According to r2SCAN+rVV10, the reaction C4H11OSi* → CH3* + C3H8OSi* at a full inhibitor layer of methoxytrimethylsilane (bound by SiMe3(OMe) → SiC4H11O* + ½ H2; 2.7 per nm²) on W (110), bare (1.48 nm² cell) (remark: other bonds change too; some of the layer's molecules broke further as it was packed) has a Bader charge of the reacting W atom at the transition state of -0.04 e, a Bader charge of the reacting C atom at the transition state of 0.04 e and a Bader charge of the reacting O atom at the transition state of -1.35 e.